First-principles data

BaPbZr$_2$O$_6$ in #38
functional: GGA-PBEsol
electron effective mass m*: 0.62 m_0

HfZrO$_4$ in #115, uniaxially strained by +0.8% along [110]
functional: GGA-PBE
electron effective mass m*: 0.87 m_0

MgCd$_2$Se$_3$ in #4, uniaxial strain ∥ [010]: +1%, transverse dimensions constant
functional: mBJ
electron effective mass m*: 0.22 m_0

Mo$_4$S$_4$Se$_3$Te in #6
functional: GFN1-xTB (tight binding)
remark: doubtful: it relaxed to a cell whose proportions differ from the given one's by over 8%
electron effective mass m*: 1.00 m_0

Ag$_2$ClI in #166
functional: LDA
remark: doubtful: the gap is so narrow that the bands may be inverted
electron effective mass m*: 0.18 m_0

Mg$_2$PCl in #160
functional: GGA-PBE
remark: doubtful: the gap is so narrow that the bands may be inverted
electron effective mass m*: 0.18 m_0

Ge$_2$ZrTiO$_6$ in #107
functional: GGA-PBEsol
electron effective mass m*: 0.43 m_0

GeSi7C8 in Pm, on the lattice of SnSi7C8
functional: TPSS
electron effective mass m*: 0.31 m_0

Hf$_3$ZrO$_8$ in #38
functional: GGA-PBEsol
electron effective mass m*: 0.85 m_0

tetragonal SrBi$_2$Ta$_2$O$_9$, (001)-plane biaxial strain: -3%
functional: GGA-PBEsol
electron effective mass m*: 0.40 m_0

PbAu$_2$O$_4$ in #88
functional: r²SCAN
electron effective mass m*: 1.09 m_0

In5P4As in R3m
functional: r²SCAN
electron effective mass m*: 0.06 m_0

Ga$_2$SeS in #187, uniaxially strained by -1% along [1-100]
functional: GLLB-SC
electron effective mass m*: 0.20 m_0

GeSc2S4 in I-4m2
functional: GLLB-SC
electron effective mass m*: 0.50 m_0

CdHgSSe in #156
functional: r2SCAN+D3(BJ)
electron effective mass m*: 0.05 m_0

β-GaAlO$_3$ in #12, uniaxial strain ∥ [010]: +3%, transverse dimensions constant
functional: GGA-PBEsol
electron effective mass m*: 0.29 m_0